## Ba$_3$CaPb$_2$O$_8$ (P$\bar{3}$m1)
HLE17 results
remark: doubtful
hole effective mass (harmonic mean over directions): 1.518 m_0

## Ga$_4$Ge$_4$Te$_3$S (Pm)
rev-vdW-DF2 results
remark: doubtful: the gap is so narrow that the bands may be inverted
hole effective mass (harmonic mean over directions): 0.244 m_0

## K$_4$OBr$_2$ (I4/mmm), +2% uniaxial strain parallel to [110]
vdW-DF-cx results
remark: doubtful
hole effective mass (harmonic mean over directions): 1.539 m_0

## Cu2MnHfS4 (Fmm2)
DFT (r2SCAN) results
hole effective mass (harmonic mean over directions): 1.495 m_0
Hill-averaged shear modulus G$_H$: 18.96 GPa
aggregate Young's modulus Y (VRH): 52.46 GPa
highest zone-center phonon frequency of the computed cell: 374.4 cm-1
largest atomic spin magnetic moment: 4.279 μB
ν$_{VRH}$: 0.383

## Ge$_2$HfCl$_7$F (Cm)
rev-vdW-DF2 results
remark: doubtful
hole effective mass (harmonic mean over directions): 1.370 m_0

## MgCd$_4$Zn$_3$S$_8$ (P3m1), +0.8% uniaxial strain parallel to [0001]
DFT (r2SCAN) results
hole effective mass (harmonic mean over directions): 0.563 m_0
strain energy: 0.388 meV atom⁻¹
longitudinal stress in uniaxial tension (+) or compression (−): 0.741 GPa

## MgPb$_3$S$_4$ (R$\bar{3}$m)
BEEF-vdW results
hole effective mass (harmonic mean over directions): 0.221 m_0

## Sb$_2$MoO$_6$ (Aea2)
DFT (r2SCAN) results
remark: doubtful
hole effective mass (harmonic mean over directions): 3.182 m_0

## TlCdSbBr$_6$ (P312)
DFT-PBEsol results
hole effective mass (harmonic mean over directions): 1.895 m_0
Hill-averaged shear modulus G$_H$: 5.43 GPa
aggregate Young's modulus Y (VRH): 14.66 GPa
second-order elastic constant C$_{11}$: 30.16 GPa
second-order elastic constant C$_{12}$: 17.91 GPa

## C$_3$H$_{12}$AlN (R3m), keeping the C$_3$H$_{12}$GaN lattice
DFT-PBEsol results
remark: doubtful
hole effective mass (harmonic mean over directions): 3.028 m_0

## wurtzite CdSe (P63mc), +2.4% uniaxial strain along [1-100]
DFT-PBEsol results
hole effective mass (harmonic mean over directions): 0.159 m_0
strain energy: 2.176 meV atom⁻¹
longitudinal stress in uniaxial tension (+) or compression (−): 1.058 GPa
measured: unstrained CdSe (P63mc): hole mass 0.6 m_e (density-of-states)

## ordered Hf$_{0.25}$Zr$_{0.75}$Se$_3$ (Cm), +3% uniaxial strain parallel to [010]
r2SCAN+D3(BJ) results
hole effective mass (harmonic mean over directions): 0.676 m_0
strain energy: 8.009 meV atom⁻¹
longitudinal stress in uniaxial tension (+) or compression (−): 3.515 GPa